Simulation summary

Calculations on the reaction Ru(acac)2* → Ru(acac)* + acac* on Ru(10-15) (acac: acetylacetonate) with rev-vdW-DF2 (remark: the barrier may be too low, as DFT didn't follow the whole path) yield a Ru-O distance in the transition state (breaking bond) of 2.77 Å, a magnitude of the transition state's imaginary frequency (rigid slab) of 81 cm-1, a net Bader charge on the adsorbate in the transition state of -1.14 e and a zero-point correction to the forward barrier of -0.01 eV.